| crystal | symmetry | theory | lowest ω_opt(Γ) (< 0 if imaginary) [cm⁻¹] |
|---|---|---|---|
| Ta2Au9Ni | P4/mmm, no. 123 | SevenNet-0 (machine-learned potential) | -79.06 |
| La2RuTiO6 | P4/mmm | DFT-PBEsol | -211.8 |